First-principles data

With r²SCAN, we obtain for TlYSe2 in R-3m, rhombohedral a net spin moment of 0.00 μB per atom.
With r2SCAN+rVV10, we obtain for KSbTe2 in Fd-3m, cubic a net spin moment of 0.00 μB per atom.
Calculations on AcN in R3m, rhombohedral with r2SCAN+rVV10 yield a net spin moment of 0.00 μB per atom.
Calculations on KAgBi2S4 in C2/m, monoclinic with r²SCAN yield a net spin moment of 0.00 μB per atom.
Calculations on TlSr2FeO5 in P4/mmm, tetragonal with r²SCAN yield a net spin moment of 0.00 μB per atom.
Calculations on Nb4ReOs3 in Im-3m with PBE0 yield a net spin moment of 0.00 μB per atom.
Calculations on LiPb3BiO5 in Cm, monoclinic with HSE06 yield a net spin moment of 0.00 μB per atom.
Calculations on YGe3 in Cmcm, orthorhombic with vdW-DF-cx yield a net spin moment of 0.00 μB per atom.
With r²SCAN, we obtain for Y3GeC in Pm-3m, cubic a net spin moment of 0.00 μB per atom.
Calculations on NaTl2F3 in I4/mmm, tetragonal with r²SCAN yield a net spin moment of 0.00 μB per atom.
With PBEsol, we obtain for LaRhZn2Al2 in Cmmm, orthorhombic a net spin moment of 0.00 μB per atom.
With r²SCAN, we obtain for Ti3Ir2Ga3 in P-62m, hexagonal a net spin moment of 0.00 μB per atom.